First-principles data

Crystal & Symmetry & Functional & Average Tl-site bond length (6 nearest neighbors) [Å] \\
\hline
Ag$_2$BiSe$_4$Tl & C2/m & r²SCAN & 2.950 \\